DFT results

V₂Ti₂SSe₇ (P3m1, #156) by vdW-DF2 => net magnetic moment μ 0.2 μB/atom
HfTiVSe6 (P3m1) by vdW-DF-C09 => net magnetic moment μ 0.1 μB/atom
Mo₂Mn₅ (I4/mmm, #139) by r2SCAN+rVV10 (remark: doubtful) => net magnetic moment μ 2.1 μB/atom
Fe3Pt2PdNi6 (Pmm2), at 2.5 GPa by hybrid DFT (HSE06) => net magnetic moment μ 1.4 μB/atom
Sr2MnReO6 (Fm-3m), at 16 GPa by DFT (r2SCAN) (remark: doubtful) => net magnetic moment μ 0.1 μB/atom; vs measured: Sr2MnReO6 (double perovskite, P21/c) at ambient pressure: saturation moment per atom = 0.28 μB (4.2 K, at 5 T)
WMnPbO₆ (P312, #149), spins up-up-down-down by DFT-PBEsol => net magnetic moment μ 0.0 μB/atom
Fe₂YGe₂ (I4/mmm, #139), +2.25% biaxial strain in the (001) plane by DFT (r2SCAN) (remark: doubtful: it relaxed to a cell whose proportions differ from the given one's by over 8%) => net magnetic moment μ 1.1 μB/atom
CuMnAl₄ (P4/mmm, #123), on the lattice of Ti4MnCu by DFT-PBEsol => net magnetic moment μ 0.3 μB/atom
PbMoF6 (P312), +3% uniaxial strain along [0001], other dimensions held by LAK => net magnetic moment μ 0.2 μB/atom
Ho₂CN₂O₂ (P3̄m1, #164), at 10 GPa by DFT-PBEsol => net magnetic moment μ 1.1 μB/atom
Zr2Nb3CrN6 (P3m1), spins alternating (0001) planes by HSE03 => net magnetic moment μ 0.0 μB/atom
CuFeS₃ (R3̄, #148) by hybrid DFT (HSE06) => net magnetic moment μ 0.0 μB/atom